Calculated properties

crystal  symmetry  theory  remark  optical absorption edge at 1 μm⁻¹ (direct transitions only) [eV]  calculated absorption threshold measured from the band-gap energy [eV]  optical absorption edge at 10 μm⁻¹ (direct transitions only) [eV]  direct optical absorption coefficient α at λ = 589 nm [per μm]  ideal solar cell efficiency for a 0.5 μm thick absorber with direct absorption only [%]
Ge<sub>2</sub>V<sub>2</sub>O<sub>7</sub>  C2/c, no. 15  r²SCAN+U shifted to the HSE06 gap  -  3.48  0.00  4.10  0.00  1.2
KNdCdCl6  P-31c  r²SCAN+rVV10 shifted to the HSE06 gap  4f levels left out  5.75  0.02  6.10  0.00  0.0
Y3IrO6  R-3  r²SCAN shifted to the HSE06 gap  -  3.99  0.14  4.98  0.00  0.0
AgMnVO4  Pnma  r²SCAN+U shifted to the HSE06 gap  -  3.34  0.18  3.41  0.00  2.0
Mn<sub>3</sub>Ag<sub>2</sub>Cl<sub>8</sub>  R-3m, no. 166  r²SCAN+U shifted to the HSE06 gap  -  4.93  0.60  5.54  0.00  0.0
HgCuK<sub>2</sub>F<sub>6</sub>  I4/m, no. 87  r²SCAN shifted to the HSE06 gap  -  3.70  0.04  3.77  0.00  0.6
K<sub>2</sub>U<sub>3</sub>O<sub>14</sub>Te<sub>2</sub>  P-1, no. 2  r²SCAN shifted to the HSE06 gap + spin-orbit coupling  -  3.71  0.19  4.21  0.00  0.6
C<sub>15</sub>H<sub>14</sub>O<sub>5</sub>  P2<sub>1</sub>, no. 4  r²SCAN+rVV10 shifted to the HSE06 gap  -  4.19  0.01  4.21  0.00  0.0
C<sub>9</sub>H<sub>12</sub>N<sub>2</sub>O<sub>5</sub>  P2<sub>1</sub>, no. 4  r²SCAN+rVV10 shifted to the HSE06 gap  -  5.39  0.05  6.28  0.00  0.0
C7H10NO5P  P-1  r²SCAN+rVV10 shifted to the HSE06 gap  -  4.67  0.19  4.72  0.00  0.0
KPrC<sub>2</sub>O<sub>6</sub>  C2/c, no. 15  r²SCAN shifted to the HSE06 gap  4f levels left out  6.82  0.80  7.43  0.00  0.0
AgV<sub>2</sub>P<sub>3</sub>O<sub>11</sub>  C2/c, no. 15  r²SCAN+U shifted to the HSE06 gap  -  3.05  0.17  5.19  0.00  3.9
Na4H3Cl  R-3m  r²SCAN shifted to the HSE06 gap  -  5.09  0.17  5.60  0.00  0.0
C15H17ClCuN2O2  P-1  r²SCAN+rVV10 shifted to the HSE06 gap  -  3.12  0.12  4.01  0.00  0.7
SrYbSi4N7  P6_3mc, no. 186  r²SCAN shifted to the HSE06 gap  -  3.75  0.08  4.23  0.00  0.5
MnGe<sub>2</sub>F<sub>6</sub>  C2/c, no. 15  r²SCAN+U shifted to the HSE06 gap  -  5.25  0.13  5.45  0.00  0.0
CoCu<sub>2</sub>YSr<sub>2</sub>O<sub>7</sub>  Fmmm, no. 69  r²SCAN+U shifted to the HSE06 gap  -  3.09  0.28  3.38  0.00  3.8
PbOHBr  Pnma, no. 62  r²SCAN shifted to the HSE06 gap  -  4.18  0.06  4.61  0.00  0.0
Fe<sub>2</sub>Li<sub>3</sub>HP<sub>4</sub>O<sub>14</sub>  P-1, no. 2  r²SCAN+U shifted to the HSE06 gap  -  4.50  0.15  7.07  0.00  0.0
SrK<sub>2</sub>Br<sub>2</sub>Cl<sub>2</sub>  C2/m, no. 12  r²SCAN+rVV10 shifted to the HSE06 gap  -  5.81  0.12  6.77  0.00  0.0
CuGeO<sub>3</sub>  P2<sub>1</sub>/c, no. 14  r²SCAN shifted to the HSE06 gap  -  3.37  0.00  3.39  0.00  1.6
Bi10O12(SeO4)3  C2  r²SCAN shifted to the HSE06 gap  -  4.20  0.29  4.75  0.00  0.0
Ba3Sr2Ca4Mg3Si6O24  P3  r²SCAN shifted to the HSE06 gap  -  7.03  0.23  7.62  0.00  0.0
Ba2CdBr6  P21/c  r²SCAN+rVV10 shifted to the HSE06 gap  -  4.79  0.13  5.25  0.00  0.0
SnTbRbBr<sub>6</sub>  P312, no. 149  r²SCAN+rVV10 shifted to the HSE06 gap  4f levels left out  4.21  0.00  4.30  0.00  0.0
Bi<sub>2</sub>TmNa<sub>3</sub>S<sub>6</sub>  C2/m, no. 12  r²SCAN shifted to the HSE06 gap  4f levels left out  3.29  0.57  3.38  0.00  2.3
Pb<sub>2</sub>KF<sub>5</sub>  Cmcm, no. 63  r²SCAN shifted to the HSE06 gap + spin-orbit coupling  -  4.66  0.09  4.92  0.00  0.0
TaZr<sub>2</sub>TlO<sub>8</sub>  Cmmm, no. 65  r²SCAN shifted to the HSE06 gap  -  3.90  0.67  4.83  0.00  0.3
Mn<sub>2</sub>ZnO<sub>4</sub>  Fddd, no. 70  r²SCAN+U shifted to the HSE06 gap  -  3.02  0.09  3.54  0.00  4.1
C2H6BF4N5  P-1  r²SCAN+rVV10 shifted to the HSE06 gap  -  5.80  0.09  5.87  0.00  0.0
Ce<sub>3</sub>Si<sub>6</sub>N<sub>11</sub>  P4bm, no. 100  r²SCAN shifted to the HSE06 gap  -  3.58  0.05  6.47  0.00  0.9
C14H9ClN2  P21  r²SCAN+rVV10 shifted to the HSE06 gap  -  3.36  0.09  3.36  0.00  1.9